Crystal	Space group	Functional	Formation energy from the elements [eV atom⁻¹]	experiment
BiThTe	P4/nmm	optB86b-vdW	-0.93	-
1T'''-moly disulfide	-	r2SCAN+D4	-0.81	MoS2 (P63/mmc): formation enthalpy -275.31 kJ/mol, or -0.95112 eV/atom (298 K)
Hf₂TcIn	P4/mmm, #123	r²SCAN	-0.46	-
Tl₅BiO₄	C2/m, #12	optB86b-vdW	-0.74	-
CsCl-type YCd	-	r²SCAN	-0.40	-
SnB₂O₃F₂	P31m, #157	r2SCAN+rVV10	-2.57	-
ScP3O8F2	P1	r²SCAN	-2.77	-
ScCoAl₅	P4/mmm, #123	GGA-PBE	-0.48	-
NaVWO₆	P1̄, #2	r²SCAN	-2.42	-
In3SiTe2	P-3m1	r²SCAN	-0.13	-
TlCuSe	Pnma, #62	HSE	-0.36	TlCuSe (P4/nmm): formation enthalpy -0.278 eV/atom (298 K, EMF)
ScZr₂Ge	Cmcm, #63	GGA-PBEsol	-0.52	-
Ti2CSb2	R-3m	r2SCAN+rVV10	-0.63	-
half-Heusler YAuSn	F-43m	r²SCAN	-0.96	-
LaZrF₇	P2₁, #4	r²SCAN	-4.22	-
cobalt arsenide sulfide	Pmn2₁, #31	r²SCAN	-0.48	-
alpha-LiGaO2	R-3m	r²SCAN	-2.18	-
C₂H	P3̄m1, #164	LDA	-0.13	-
Ti₂Rh	I4/mmm, #139	r²SCAN	-0.67	-
AgBiSeS	Cc, #9	r2SCAN+D4	-0.30	-
mercury monobromide	I4/mmm, #139	optB86b-vdW	-0.39	formation enthalpy -207 kJ/mol for Hg2Br2 (tetragonal)
Cs2GeCl6	Fm-3m	rev-vdW-DF2	-1.60	formation enthalpy -1451 kJ/mol (single crystal, 298 K)
TlSe₃Cl	P2, #3	r2SCAN+rVV10	-0.39	-
La₂TeI₂	R3̄m, #166	vdW-DF3-opt2	-1.52	-